Calculated properties

Task: estimate the PBEsol result for the band of the O-H stretch of weakly hydrogen-bonded OH bonded to Si (the higher in wavenumber of 2 such; 3 modes per cell) at the reacting site before the step O-H* + Hf(OMe)4 → O-Hf(OMe)3* + MeOH on Q³ α-cristobalite SiO2(101) surface (4.9 SiOH nm⁻²) (1.6 nm² surface cell) (remark: such values missed their lab check in r2SCAN+rVV10).
Answer: intensity-weighted ⟨ν̃_harm⟩ 3588 1/cm

Q: What does r2SCAN give for an O vacancy with added H near the interface of amorphous ZrO2 on amorphous SiO2 (0.3 Å into the amorphous ZrO2 from interface 1) (remark: one site in one model; a lower structure may be missing; binding against interstitial H probably comes from the glass's unlike sites, not an attraction; not checked against measurements)?
A: The Eb(H) referenced to H interstitial 4.0 Å inside a-SiO2, bound > 0, EF = midgap of a-ZrO2 is 1.01 eV.

Q: What does rev-vdW-DF2 give for Mo(s) formation from Mo(PF3)6(g) and 6 (CH3)2NNH2(g) with 12 HCN(g), 6 PH3(g) and 18 HF(g) as by-products (remark: this method missed its lab check, putting depositions too far uphill)?
A: The Gibbs reaction energy at 300 °C, all gases at 1 bar each is 0.37 eV.

Q: What does LAK ΔSCF on r2SCAN geometries give for an O atom (neighbours Ga at 1.86 Å (which has 5 O), Zn at 1.96 Å (4 O), Zn at 2.00 Å (3 O); 3.05 Å from the defect) at interstitial H (charge -1; as H on metal; nearest metals Zn at 1.7 Å, Zn at 1.8 Å, Zn at 2.7 Å, Zn at 3.0 Å and Zn at 3.3 Å) in amorphous GaZnO_x (Ga/Zn = 1/2) (remark: not checked against measurements; a learned potential made the glass; usually not the lowest form at this charge; includes a lasting rearrangement of the glass; without the cell's charged background, about 0.2 eV higher per unit of positive charge)?
A: The O 1s binding energy relative to the average for oxygen in the defect-free film is -0.58 eV.

Task: estimate the DLPNO-CCSD(T)/CBS//B3LYP-D4 plus ωB97M-V/SMD solvation result for the aqueous-phase oxidation of Ge(SiH3)(OH)2-SiH3 (a model cluster for SiGe) with H2O2 at the Ge-Si bond (oxidation via a stepwise pathway, no additional explicit solvent water, etchant at 1 M) (remark: this method missed its lab check).
Answer: ΔG of the reactant complex vs. separated reactants (25 °C) 21.1 kJ mol⁻¹, Gibbs free energy of the first transition state (Ge-O bond formation and H transfer) relative to the separated reactants at 25 °C 121.4 kJ mol⁻¹, ΔG for forming the first intermediate, an adduct, from the separate reactants at 25 °C 100.1 kJ mol⁻¹, Gibbs energy of the second transition state relative to the separated reactants (Si-O forms and Ge-O breaks, 25 °C) 118.8 kJ/mol, ΔG(Int2) relative to separated reactants at 25 °C, with the bond still whole 100.9 kJ mol⁻¹ and ΔG‡ for Ge-Si bond cleavage via TS3 measured from the separated reactants at 25 °C 107.0 kJ mol⁻¹

Q: What does ωB97M-V//ωB97X-D3(BJ) give for the silylation Ta((CH3)3CN)(N(CH3)2)3 + SiH2Cl2 → Ta((CH3)3CN)(N(CH3)2)2(SiHCl2) + HN(CH3)2 in the gas phase (remark: not checked against measurements)?
A: The activation enthalpy at 298 K relative to the separated reactants on the singlet surface is 88.2 kJ mol⁻¹.

Task: estimate the LC-ωPBE-D3(BJ)/SMD//B3LYP-D4 result for the aqueous cleavage of the Si-Si bond of SiH3-SiH3 (a cluster model of silicon) by water (+6 explicit H2O, pure H2O, associative) (remark: this method missed its lab check; the change with temperature is unreliable).
Answer: per-bond log10 TST rate (rate in s⁻¹) in water alone at T = 80 °C -7.7 and per-bond log10 TST rate (rate in s⁻¹) in water alone at T = 160 °C -5.4

Task: estimate the r2SCAN+rVV10 result for an orthorhombic (Pca2_1) Hf0.5Zr0.5O2(001) ferroelectric capacitor with Mo(110) electrodes at zero bias (8 cation planes thick, ordered alloy, bcc Mo strained to fit the film, abrupt single-domain model, polarization counted from cubic fluorite, with Ru in place of the metal of the electrode's first plane at its top interface, polarized toward the top interface, planes counted from the interface that the polarization points away from) (remark: not checked against measurements; an electrode reconstructed).
Answer: plane-resolved DOS at E = EF in cation plane no. 7 0.0054 per eV per cation and plane-resolved DOS at E = EF in cation plane no. 8 0.12 per eV per cation